{"formula": "BeIr2Ti", "sg": "Fm-3m", "xc": "PBEsol", "average volume per atom [Å3/atom]": 12.8}
{"formula": "TiIn2CdO6(0001) surface", "sg": "R3", "xc": "r2SCAN", "remark": "may be polar", "surface energy per unit area [J m-2]": 1.38}
{"formula": "AlOs4TaTiSi", "sg": "P4/mmm", "case": "temperature: 300", "xc": "Boltzmann equation in the hybrid HSE06", "average lattice thermal conductivity at 300 K from the Boltzmann transport equation (HSE06) [W/mK]": 20.94, "phonon thermal conductivity κph in the direction where it is lowest, from the Boltzmann equation with HSE06 at 300 K [W/mK]": 20.05, "ratio of maximum to minimum directional lattice thermal conductivity at 300 K from the Boltzmann transport equation with HSE06": 1.07, "mean relative phonon linewidth at 300 K (BTE, HSE06) [%]": 0.40, "ratio of coherences' conductivity κC to total lattice thermal conductivity at 300 K (Boltzmann equation, HSE06) [%]": 0.52}
{"formula": "HfLi2As2", "sg": "P-3m1", "xc": "HSEsol", "formation energy per atom [eV atom⁻¹]": -0.98}
{"formula": "Mg3NiO4", "sg": "P4/mmm", "xc": "r²SCAN+U", "formation energy per atom [eV atom⁻¹]": -2.60}
{"formula": "MgRb2Cl4", "sg": "Pnma", "xc": "r2SCAN", "K0 [GPa]": 12}
{"formula": "GaRbCs2OS2(011) surface", "sg": "P2_1/c", "xc": "r2SCAN", "surface energy per unit area [J m-2]": 0.20}
{"formula": "Al5La3O12 garnet", "xc": "r2SCAN", "largest principal value of the r2SCAN BTE lattice thermal conductivity tensor at 300 K [W/mK]": 7.77}